orthorhombic strontium lanthanum niobium oxide (Sr2LaNbO6) (space group Amm2, no. 38); MACE-MPA-0 (machine-learned potential) (remark: without LO-TO splitting); highest zone-center phonon: 797 cm⁻¹
monoclinic ordered CoGe0.5Si0.5 (space group P21, no. 4), ε_[001] = +1.2%, uniaxial; DFT (PBEsol); lattice constant a: 4.464 Å; lattice constant b: 4.459 Å; lattice constant c: 9.066 Å; density: 8.045 g/cm³; mean distance to the nearest neighbour: 2.320 Å; shortest distance from Si to its first shell of neighbours: 2.300 Å
orthorhombic Sr3ZrHfTiO9 (space group Amm2, no. 38), +1.5% (100) biaxial strain; DFT (LDA) (remark: doubtful: the result may have an error that comes from the set-up or the analysis); electron effective mass: 0.65 electron masses
rutile VO2 (space group P42/mnm, no. 136); DFT (PBE); density: 4.564 g/cm³; mean distance to the nearest neighbour: 1.931 Å; lattice constant a: 4.601 Å; lattice constant c: 2.851 Å; mean distance from the V site to its 6 nearest neighbours: 1.938 Å; vs measured: density 4.65 g/cm³ (C4 (rutile type)), a = 4.549 Å (tetragonal)